Calculated properties

HSE03 gives Rb2NaAgTi2O6 (space group C2) (remark: doubtful: it includes the strain energy of another functional's geometry) a formation energy referenced to the C2/c phases of RbNaTiO3 and RbAgTiO3 of 0.175 meV/atom.